- HgTe in F-43m, no. 216, (110) surface plane, 9.2 Å slab: HSE06 calculated E_g 1.2 eV [experiment: bulk HgTe (zincblende, F-43m): band gap 0.0 eV (298 K, zero-gap, direct)]
- Co2Si-type Ni2Ge, (010) surface plane, 5.8 Å slab: PBE mean distance to the closest neighbouring atom 2.389 angstrom, geometric slab thickness excluding atomic radii 4.146 angstrom, minimum atomic pair distance r_min 2.360 angstrom
- ordered Ta0.5Nb0.5Al3 in C2/m, no. 12, substitutional zinc impurity at the aluminum site (Zn_Al) (next to 8 Al, 2 Nb and 2 Ta), 1 out of 18: PBEsol lattice parameter a 9.359 angstrom, lattice parameter b 3.823 angstrom, unit-cell edge length c 7.645 angstrom, average of the 12 shortest interatomic distances from the doping site 2.805 angstrom, ΔV_atom/V_atom -0.096 %
- Cd2MgS2Se in Cm, no. 8, substitutional chlorine impurity at the sulfur site (Cl_S) (next to 3 Cd and 1 Mg), at a (11-20) biaxial strain of -2.4% (ordered structure's axes), site fraction 1/8: PBEsol lattice parameter a 7.006 angstrom, lattice parameter b 4.326 angstrom, unit-cell edge length c 9.888 angstrom, average of the 4 shortest interatomic distances from the doping site 2.666 angstrom, ΔV_atom/V_atom 1.796 %
- BaSrTi2O6 in R3m: rigid-ion Morse (force field) (remark: doubtful: the cell and its end members may not have kept one structure) mixing energy relative to BaTiO3 and SrTiO3 in the R3m structure 5.880 meV/atom
- In4NP2As in R3m, (11-20) surface, 6.1 Å film: PBE γ_surf 0.5 J m-2
- Sn2ZrGeO8 in I-4, no. 82: revPBE m_e* 0.26 m₀
- Cu in Fm-3m, no. 225, (111) surface plane, 8.3 Å slab: PBE γ_surf 1.3 J m-2 [experiment: Cu (fcc, Fm-3m): mean surface energy 1.7 J/m²]
- C40 NbSi2, (0001) surface plane, 6.6 Å slab: RPBE average DOS within approximately ±0.2 eV of the Fermi level 0.928 states/eV per atom
- CuNi11Al4 in Pm-3m: PBE volumetric mass density 7.391 g/cm3, mean distance to the closest neighbouring atom 2.452 angstrom, lattice parameter a 5.683 angstrom, mean Cu–neighbor distance (8 nearest neighbors) 2.479 angstrom, mean Ni–neighbor distance (8 nearest neighbors) 2.459 angstrom
- Ge2BiGaTe5 in P3m1, no. 156, substitutional bromine impurity at the tellurium site (Br_Te) (site 4 of 5), with 20% bromine: r2SCAN+rVV10 lattice parameter a 4.116 angstrom, unit-cell edge length c 18.22 angstrom, average of the 6 shortest interatomic distances from the doping site 3.278 angstrom, ΔV_atom/V_atom 2.179 %
- ordered Ge0.5Si0.5O2 in P2_1/c, no. 14, (001) surface plane, 4.7 Å slab: LAK CBM depth below vacuum 3.4 eV